r²SCAN ΔSCF on r²SCAN+rVV10 geometries predicts that an O atom (in Cl3HOW; bonded to H and W; accepting an H bond from O) of the adsorbed product of the step O-WCl4* + H2O → O-WCl3(OH)* + HCl (earlier: WCl5 binds at O-H and loses Cl as HCl) on hydroxylated alpha-phase Al$_2$O$_3$ (0001) with 15.3 × 10¹⁴ bridging OH groups per cm² (coverage = 0.73/nm2) (remark: its lab check passed, but had no case like this; the product may have lower forms) has an E$_B$(O 1s) (adsorbate-free surface E$_{vac}$ = 0, calibrated to one experimental line) of 535.52 eV, a XPS chemical shift of O 1s from the substrate component of 1.28 eV, an initial-state term of ΔE$_B$(O 1s) relative to the substrate line of 1.38 eV and a relaxation contribution to the O 1s chemical shift with respect to the substrate peak of -0.10 eV.
HSE06 ΔSCF on r²SCAN+rVV10 geometries predicts that an O atom (in C4H10AlO; bonded to C and Al; accepting an H bond from N) of the adsorbed product of the step N-H* + AlMe2(OiPr) → N-AlMe(OiPr)* + CH4 on α-cristobalite SiO$_2$(101) slab carrying 4.9 NH$_2$ per nm² of surface (coverage = 0.61/nm2) (remark: its lab check passed, but had no case like this; one of several forms of this termination; the surface is metastable, as it has a lower form; the product may have lower forms) has an E$_B$(O 1s) (adsorbate-free surface E$_{vac}$ = 0, calibrated to one experimental line) of 535.00 eV and a XPS chemical shift of O 1s from the substrate component of -1.30 eV.
r²SCAN ΔSCF on r²SCAN+rVV10 geometries gives a surface O atom (bonded to 3 Hf, and to Hf of the adsorbate; 1.2 Å below the adsorbate-free surface's top heavy atom) beside reacted HfCl4 (split into Cl3Hf (on Hf and O) and Cl (on Hf)) on clean surface of HfO$_2$ in the amorphous phase (coverage = 0.84/nm2) (remark: its lab check passed, but had no case like this; one small patch, and a learned potential made the glass; other products may be lower) an E$_B$(O 1s) (adsorbate-free surface E$_{vac}$ = 0, calibrated to one experimental line) of 536.00 eV, a XPS chemical shift of O 1s from the substrate component of 0.40 eV, an initial-state term of ΔE$_B$(O 1s) relative to the substrate line of 0.48 eV and a relaxation contribution to the O 1s chemical shift with respect to the substrate peak of -0.08 eV.
PBEsol ΔSCF on r²SCAN+rVV10 geometries predicts that an O atom (in HO2; bonded to O, and to Zn of the surface; accepting an H bond from O) of reacted H2O2 (split into HO2 (on Zn) and H (on O)) on hydroxylated wurtzite ZnO(0001), with 5.6 bridging OH per nm² (coverage 0.92 per nm²) (remark: the slab has an unscreened polarization field; the slab's own field lowers the top's lines by roughly 0.2 eV against the substrate's; other products may be lower; less sure, as electrons probably drifted into a level that the hole pulls down) has an E$_B$(O 1s) (adsorbate-free surface E$_{vac}$ = 0, calibrated to one experimental line) of 534.83 eV and a XPS chemical shift of O 1s from the substrate component of 1.31 eV.
PBEsol ΔSCF on r²SCAN+rVV10 geometries gives a surface O atom (bonded to H and Zr, and to Hf of the adsorbate; donating an H bond to O; 0.9 Å above the adsorbate-free surface's top heavy atom) beside reacted HfCp2Cl2 (split into C10H10ClHf (on O) and Cl (on Zr)) on hydroxylated monoclinic ZrO2(-111), with 4.5 bridging OH per nm² (coverage 0.75 per nm²) (remark: its lab check passed, but had no case like this; other products may be lower) an E$_B$(O 1s) (adsorbate-free surface E$_{vac}$ = 0, calibrated to one experimental line) of 536.38 eV and a XPS chemical shift of O 1s from the substrate component of 1.55 eV.
HSE06 ΔSCF on r²SCAN+rVV10 geometries predicts that a surface O atom (bonded to H and 2 La, and to Hf of the adsorbate; 0.1 Å above the adsorbate-free surface's top heavy atom) beside intact adsorbed HfCl4 on hydroxylated hexagonal La2O3(0001), with 10.0 OH per nm² (coverage 0.83 per nm²) (remark: its lab check passed, but had no case like this; one of several forms of this termination; the surface is metastable, as it has a lower form; a bond of the surface opens; a little less sure, as it converged slowly) has an E$_B$(O 1s) (adsorbate-free surface E$_{vac}$ = 0, calibrated to one experimental line) of 535.05 eV.